LiNbO3-type ZnSnO3 in R3c, Sc substituting for Zn, 1 in 8 / BEEF-vdW (remark: doubtful: it includes the strain energy of another functional's geometry) / substitutional energy -4.48 eV
monoclinic Na2TlInS4 in P2/m, #10, S-site As (next to 2 In, 3 Na and 1 Tl), 1 in 16 / r2SCAN+D3(BJ)+SOC / substitutional energy 2.67 eV
monoclinic In7P2As4Sb in Cm, #8, In-site Si (site 7 of 7), 1 in 21 / HSE (remark: doubtful: it includes the strain energy of another functional's geometry) / substitutional energy 1.49 eV
La4Ni3O8 in I4/mmm, Te substituting for Ni (site 2 of 2), 1 in 6 / HSE (remark: doubtful: it includes the strain energy of another functional's geometry) / substitutional energy -0.93 eV
tetragonal PtS, Pt-site Rh, 1 in 16 / GGA-PBEsol (remark: doubtful: it includes the strain energy of another functional's geometry) / substitutional energy 0.46 eV
cubic VMo in Pm-3m, #221, vanadium-site Nb, 1 in 16 / HSE / substitutional energy 0.30 eV
CaYSe2 in P4/mmm, Zr substituting for Ca, 1 in 8 / PET-MAD-S 1.6 (machine-learned potential) / substitutional energy 2.06 eV
trigonal ordered Hf0.25Zr0.5Ti0.25Se2 in P3m1, #156, Se-site P (site 7 of 8), 1 in 32 / rVV10 / substitutional energy 1.62 eV
monoclinic Hf5Ti2C7 in C2/m, #12, C-site P (site 2 of 4), 1 in 21 / SG4 (remark: doubtful: it includes the strain energy of another functional's geometry) / substitutional energy 0.56 eV
D022 TaAl3, Ta-site Ir, 1 in 9 / HSE / substitutional energy 0.11 eV
monoclinic ordered Hg0.6Zn0.4Te in Cm, #8, Te-site Bi (site 4 of 5), 1 in 15 / HSE / substitutional energy 1.93 eV
rhombohedral WTi2Si2C5 in R3m, #160, C-site B (site 3 of 5), 1 in 20 / r2SCAN+SOC (remark: doubtful: it includes the strain energy of another functional's geometry) / substitutional energy 1.97 eV